[DFT (LDA)] iron telluride (space group Cmme, orthorhombic), ε_biax = +1.2% in the (001) plane: electronic DOS in a window of about ±0.4 eV centered on the Fermi energy = 0.839 states/eV per atom, largest on-site spin moment = 1.851 Bohr magnetons; vs measured: unstrained FeTe (P4/nmm): ordered moment = 2 μB (for Fe, approximate value, slight excess Fe, neutron diffraction)
[DFT-PBEsol] NbTaSe5 (space group Amm2, orthorhombic), at 1 GPa: lattice parameter a = 4.942 Å, cell parameter along the b axis = 5.081 Å, lattice parameter c = 15.13 Å, crystal density = 5.843 g/cm^3, avg. NN distance r_NN = 2.482 Å, shortest Se nearest-neighbour distance = 2.448 Å